RhMnHf$_{2}$ (P4/mmm) / HSE06 (remark: doubtful) / ⟨v$_{F}$⟩ 5.967 10⁵ m/s
Bi$_{4}$AuIn$_{3}$ (I$\bar{4}$2m) / PET-OMAD-S (machine-learned potential) / Voigt–Reuss–Hill shear modulus 3.67 GPa / Hill Young's modulus E$_{H}$ 10.67 GPa / second-order elastic constant C$_{11}$ 41.27 GPa / second-order elastic constant C$_{12}$ 37.16 GPa / second-order elastic constant C$_{13}$ 38.03 GPa / second-order elastic constant C$_{33}$ 44.12 GPa
Al$_{3}$RhRu$_{2}$ (Cmmm) / mBEEF (remark: doubtful: it includes the strain energy of another functional's geometry) / formation energy -1.01 eV/atom
TaIrSi (F-43m), -4.5% uniaxial strain along [111] / PBEsol (remark: without LO-TO splitting) / maximum zone-center phonon frequency (no LO-TO splitting) 327 1/cm
TiSi$_{3}$O$_{8}$ (Cmmm) / HSE06 / computed E$_{g}$ (direct) 3.613 eV
TaLaBa$_{2}$O$_{6}$ (R$\bar{3}$), [1$\bar{1}$00] axis strained by +2.4%, remaining dimensions unchanged / PBEsol (remark: without LO-TO splitting) / maximum zone-center phonon frequency (no LO-TO splitting) 750 1/cm
ordered InP$_{0.75}$Sb$_{0.25}$ (Amm2), +0.75% (100) biaxial strain / SOGGA / computed electronic band gap 0.00 eV
MgPbSn2Te4 (P2/m), biaxial ε∥ = +3%, (001) plane / r2SCAN / average volume per atom 32.6 Å³/atom